Computed values

| formula | symmetry | system | method | remark | result |
|---|---|---|---|---|---|
| clean (101̄0) surface of AlN | - | O atom (bonded to H and C, and to Al of the surface) of intact adsorbed MeOH, surface coverage 1.08 nm⁻² | r2SCAN ΔSCF on r2SCAN+rVV10 geometries | its lab check passed, but had no case like this; at best metastable, as a reacted form is lower | O 1s BE (vs. E_vac of the adsorbate-free surface, one-point calibration to experiment) 539.89 eV |
| SiC | F-43m | recoiling C atom, bonded to 4 Si, 184-atom cell at 0 K, kicked along [-0.08 -1 -0.75], 33° from pointing at a bonded neighbour, on a line that passes 0.5 Å from the C atom 3.0 Å ahead | r2SCAN molecular dynamics | - | peak displacement of the struck atom (29.7 eV recoil) 3.91 Å; peak displacement of the struck atom (32.6 eV recoil) 4.11 Å; peak displacement of the struck atom (35.7 eV recoil) 5.48 Å |
| amorphous HfO₂ with 6.7 OH/nm² | - | HfCl4 adsorbed on a full inhibitor layer of HCOOH (bound by HCOOH + OH* → CHO2* + H2O; 6.7 per nm²), less one molecule per cell,, 1.19 nm² supercell | transition-state theory on r2SCAN+rVV10 | not checked against measurements; one patch of a glass that a learned potential made; with estimated vibrations | activation energy of non-dissociative desorption at 250 °C (Arrhenius) 1.31 eV; log10 of the pre-exponential for desorption of the adsorbed molecule without reaction, in s⁻¹, at 250 °C 18.2; log10 k_des (k_des in s⁻¹) for desorption of the intact molecule at 150 °C 2.6; log10 k_des (k_des in s⁻¹) for desorption of the intact molecule at 250 °C 5.6; log10 k_des (k_des in s⁻¹) for desorption of the intact molecule at 350 °C 7.6 |
| bare Mo(110) | - | bis(acetylacetonato)dioxomolybdenum adsorbed on a full inhibitor layer of acetylacetone (enol) (bound by Hacac → C5H7O2* + ½ H2; 3.3 per nm²), less one molecule per cell,, 1.54 nm² cell | transition-state theory on r2SCAN+rVV10 | not checked against measurements; the inhibitors move aside, over an unknown barrier; with estimated vibrations | activation energy of non-dissociative desorption at 250 °C (Arrhenius) 3.06 eV; log10 of the pre-exponential for desorption of the adsorbed molecule without reaction, in s⁻¹, at 250 °C 22.2; log10 k_des (k_des in s⁻¹) for desorption of the intact molecule at 150 °C -14.2; log10 k_des (k_des in s⁻¹) for desorption of the intact molecule at 250 °C -7.2; log10 k_des (k_des in s⁻¹) for desorption of the intact molecule at 350 °C -2.5 |
| gaseous FeCp2 | - | name: bis(cyclopentadienyl)iron | PBE0-D3(BJ)//ωB97X-D3(BJ) | - | IP_vert 6.46 eV; ionization energy (adiabatic) 6.36 eV |
| clean Ru(0001) surface | - | intact adsorbed WF6, surface coverage 0.99 nm⁻² | r2SCAN on r2SCAN+rVV10 geometries | - | post-adsorption work function φ 6.04 eV |
| wurtzite-structure ZnO with 41.7% of its cation sites occupied by Mg | - | fully relaxed, single Zn₂₈Mg₂₀O₄₈ SQS, single domain | r2SCAN | not checked against measurements | C11 206 GPa; C12 117 GPa; C13 104 GPa; C33 190 GPa; C44 45 GPa |
| alpha-Si₃N₄ | P31c, No. 159 | Ta interstitial defect (Taᵢ) | r2SCAN with HSE06 band edges | a lower state may be missing; spin-orbit coupling matters here, and is left out; less sure for a partly filled d or f shell; the carriers may be the host's own; a charge may not be stable; the host's gap may be too narrow | charge-state transition level (3-/2-) referenced to the VBM 5.65 eV; charge-state transition level (3-/2-) under the CBM 0.49 eV |
| extra S atom at an interstitial site inside free-standing monolayer GaS | - | - | rev-vdW-DF2 | its spin or shape changed in this method; not checked against measurements | binding energy of the free neutral atom to the sheet (positive if bound) 2.86 eV |
| amorphous InGaZnO4 (cooled at 3 K/ps) | - | O atom (bonded to 2 Ga and 2 Zn; 2.78 Å from the defect) at an O vacancy holding two H (charge +2; as one H on metal and a hydroxyl; the missing O was bonded to 1 In, 1 Ga and 2 Zn; nearest metals Ga at 1.9 Å, Zn at 2.1 Å, Zn at 2.5 Å, In at 2.6 Å and Ga at 3.5 Å) | LAK on r2SCAN geometries | such values missed their lab check; a learned potential made the glass; includes a lasting rearrangement of the glass | NQCC C_Q for ¹⁷O 4.39 MHz |
| indium zinc oxide (amorphous, 1 In per 3 Zn) | - | Zn atom (bonded to 4 O at 1.95 to 2.02 Å) (the lower in coupling of 2 such), defect-free quenched configuration #2 | r2SCAN | such values missed their lab check; a learned potential made the glass | zinc-67 quadrupolar coupling C_Q -14.6 MHz; asymmetry ηQ of the quadrupole coupling tensor 0.82 |
| a-In–Ga–Zn–O with cation ratio In:Ga:Zn = 2:2:1 | - | Zn atom (bonded to 4 O at 1.94 to 2.07 Å), defect-free quenched configuration #4 | HSE06 on r2SCAN geometries | such values missed their lab check; a learned potential made the glass | zinc-67 quadrupolar coupling C_Q 15.0 MHz |
| ordered Ga₀.₁₂₅Al₀.₈₇₅N | Cm, No. 8 | Ti-for-Ga substitution (Ti_Ga), ordered phase of the alloy | r2SCAN with HSE06 band edges | this method missed its lab check on levels | no-phonon line energy for hole trapping by the defect in charge state 0 3.85 eV; reorganization energy for hole capture by the q = 0 defect 0.81 eV; mean phonon energy of the q → q + 1 hole-capture transition with q = 0 84 meV; lower bound on the electron–phonon coupling strength (Huang–Rhys S) for hole capture at defect charge 0 9.6; classical hole capture barrier from the configuration coordinate diagram (initial charge 0) 2.84 eV; full width at half maximum of the emission band at 300 K for hole capture at charge 0 0.64 eV |
| alpha-quartz SiO₂ | - | As-for-Si substitution (As_Si), charge 0, spin 1/2, about C2 symmetry, nucleus: Si with 4 O at 1.61 to 1.62 Å, 4.73 Å from the atom with the most spin, mean of 2 alike | PBEsol on HSE06 geometries | this charge is never the stable one; the isotropic part lacks core polarization | A_iso(²⁹Si) 0.41 MHz; anisotropic ²⁹Si hyperfine constant b (A∥ = a + 2b) -0.13 MHz |
| atomic F adsorbed on Ir(211) | - | - | detailed balance with unit sticking on r2SCAN+rVV10//rev-vdW-DF2 | the same calculation in rev-vdW-DF2 missed its lab check on binding energies | base-10 logarithm of the desorption rate constant in s⁻¹ at 200 °C -29.7; base-10 logarithm of the desorption rate constant in s⁻¹ at 300 °C -22.0; base-10 logarithm of the desorption rate constant in s⁻¹ at 400 °C -16.6 |
| amorphous In-Ga-Zn oxide (In:Ga:Zn = 4:2:3) | - | O atom (bonded to 2 In and 2 Zn at 1.96 to 2.21 Å), defect-free, quenched sample 4 | LAK on r2SCAN geometries | such values missed their lab check; a learned potential made the glass | NQCC C_Q for ¹⁷O 2.50 MHz |
| W | Pm-3n | interstitial F, most stable site, F next to 5 W, F taken from HF with release of H2 | r2SCAN+rVV10 on rescaled r2SCAN geometries | not checked against measurements | solution energy without ZPE correction 4.75 eV; E_sol incl. r2SCAN ZPE 4.71 eV |
| O₂CH⁻ + Ni(O₂CH) fragmentation channel in DEA to gaseous Ni(O₂CH)₂ | - | - | ωB97M-V//ωB97X-D3(BJ) | not checked against measurements; a ground state's spin is unsure | thermochemical threshold at 0 K 0.69 eV |
| the reaction PF2* → PF* + F* on Ni/Si-terminated NiSi(010) (axes b < a < c) | - | - | rev-vdW-DF2 | not checked against measurements | ΔE_rxn (species adsorbed separately) -1.29 eV |
| perovskite phase of KNbO₃ | - | (001) film at +3% biaxial strain, space group Amm2 | DD-PBE0 on r2SCAN+rVV10 geometries | not checked against measurements | theoretical energy gap 4.0 eV |
| amorphous In-Ga-Zn oxide (In:Ga:Zn = 3:1:1) | - | O atom (neighbours Ga at 1.81 Å (which has 4 O), In at 2.07 Å (5 O), In at 2.14 Å (6 O)), defect-free, quenched sample 2 | r2SCAN | not checked against measurements; a learned potential made the glass | initial-state chemical shift of the O 1s binding energy from its mean in the defect-free film 0.18 eV |
| amorphous Al₂O₃ with 7.2 OH/nm² | - | reaction O-H* + MoO2Cl2 → O-MoO2Cl* + HCl at a full inhibitor layer of chlorotrimethylsilane (bound by SiMe3Cl + H* → SiC3H9* + HCl; 2.7 per nm²), 1.11 nm² surface unit cell, gas-phase pressure of 10 Pa | transition-state theory on optB88-vdW//r2SCAN+rVV10 | not checked against measurements; one patch of a glass that a learned potential made; the slab has a lower form; with estimated vibrations | Arrhenius activation energy of the surface reaction starting from the adsorbed state at 400 °C 0.85 eV; log10 of the surface reaction rate constant relative to the adsorbed state, k in s⁻¹, T = 400 °C 6.8; log10 of the reverse rate constant in s⁻¹ at 400 °C 8.6; log10 of the fraction of impinging molecules that react at 400 °C -6.3 |
| gas-phase reaction AlH2(OiPr) → AlH + iPrOH | - | - | transition-state theory on PBE0-D3(BJ) | not checked against measurements | log10 of the high-pressure-limit rate constant in s⁻¹ at 200 °C -17.6; log10 of the high-pressure-limit rate constant in s⁻¹ at 300 °C -12.1; log10 of the high-pressure-limit rate constant in s⁻¹ at 400 °C -8.3 |
| the gas-phase dissociative electron attachment e⁻ + SiI(NMe2) → Si(NMe2)⁻ + I | - | - | ωB97M-V//ωB97X-D3(BJ) | not checked against measurements; a ground state's spin is unsure | thermochemical threshold at 0 K 2.96 eV |
| freestanding (1̄11)-oriented monoclinic ZrO₂ (P21/c) thin film with a thickness of 2 cation layers | - | each surface carrying 4 added H₂O per 44 Å² | LDA on r2SCAN+rVV10 geometries | not checked against measurements; some molecules are loosely bound and turn easily; sensitive to the arrangement of H | magnitude of the vacuum-level offset between the two faces 0.00 eV |
| otherwise H-saturated Si(110) | - | reaction SiCl2(g) → SiCl2* (addition to dangling bonds; the Si atom bridges the two sites) at two bonded surface atoms (bare Si and bare Si), 1.25 nm² surface cell | HSE06-D3(BJ)//r2SCAN+rVV10 | not checked against measurements | E(product) − E(separated reactants) -2.44 eV |
| wurtzite-structure AlN with 4.17% of its cation sites occupied by B | - | (0001) film, biaxial strain ε = +1%, one quasi-random cation arrangement in an Al₄₆B₂N₄₈ cell | r2SCAN+rVV10 | - | average Born effective charge of Al perpendicular to the c axis 2.53 e; mean Z*33 of Al (3 ∥ c) 2.71 e; average Born effective charge of B perpendicular to the c axis 2.42 e; mean Z*33 of B (3 ∥ c) 2.31 e; average Born effective charge of N perpendicular to the c axis -2.53 e; mean Z*33 of N (3 ∥ c) -2.69 e |
| SiCl(OH)⁻ formation by electron attachment to gas-phase SiOCl(OH) with loss of a neutral oxygen atom | - | - | ωB97M-V//ωB97X-D3(BJ) | not checked against measurements | thermochemical threshold at 0 K 5.10 eV |
| the reaction H2O* + Cl* → HCl* + OH* on Rh(211) | - | - | r2SCAN+rVV10//rev-vdW-DF2 | the same calculation in rev-vdW-DF2 missed its lab check; freeing the products takes more than this barrier; the slab's lower magnetic state isn't used; a reactant or product has no intact minimum | activation energy relative to the separately adsorbed reactants 1.29 eV |
| wurtzite-structure GaN with 16.7% of its cation sites occupied by Gd | - | (0001) film, +2% biaxial strain, Ga₄₀Gd₈N₄₈ SQS cell, homogeneous polarization switching via the h-BN-like structure | r2SCAN | the same calculation in r2SCAN+rVV10 missed its lab check; real films switch at far lower fields | intrinsic Ec from the steepest slope of the path (forward) 32.1 MV/cm; ideal coercive field from the steepest point of the switching energy profile, backward 32.2 MV/cm |
| Al₃Nb | I4/mmm, No. 139 | vacancies created by randomly removing Nb atoms, D0₂₂ structure, 6.2 defects per 100 lattice sites, i.e. 25% of the Nb sublattice, static lattice, directionally averaged | LDA + Kubo-Greenwood on PBEsol geometries | not checked against measurements; the true value may be far higher, owing to localization; may be somewhat high, as the method gives the perfect crystal a resistivity too; the host has few or slow carriers, so it may be off severalfold | ρ0 336 uOhm cm; residual resistivity per unit defect concentration 54 μΩ cm per % of sites |
| clean (110) surface of RuAl | - | O atom (bonded to C, and to 2 Al and Ru of the surface) of intact adsorbed acetone, surface coverage 1.00 nm⁻² | r2SCAN ΔSCF on r2SCAN+rVV10 geometries | not checked against measurements | core-level O 1s binding-energy shift (relative to O bonded to C in gaseous acetone, after adding the adsorbate-free surface's work function) -1.29 eV; initial-state part of the O 1s shift (relative to O bonded to C in gaseous acetone, after adding the adsorbate-free surface's work function) 2.59 eV; final-state (screening) part of the O 1s shift (relative to O bonded to C in gaseous acetone, after adding the adsorbate-free surface's work function) -3.88 eV |